| Compound | Symmetry | Case | Method | Result |
|---|---|---|---|---|
| tetragonal Sr3O5C | I4/mcm, #140 | S incorporated on the O sublattice, 16l Wyckoff site, x = 0.12, y = 0.62, z = 0.33, chemical potential limit most favouring the defect | r²SCAN with HSE06 band edges | formation energy with Fermi level at valence band top (charge +1) 0.84 eV |
| tetragonal Pd3IrSc2Ge4 | P-4m2, #115 | 193Ir Mössbauer spectrum | r²SCAN | quadrupole splitting (Ir) -0.92 mm/s; field gradient Vzz (Ir) -5.94 ×10²¹ V/m²; field gradient's asymmetry (Ir) 0.00 |